DFT results

1. VHf3C4 (Pmmm, orthorhombic): DFT (PBEsol) bulk elastic modulus 258 GPa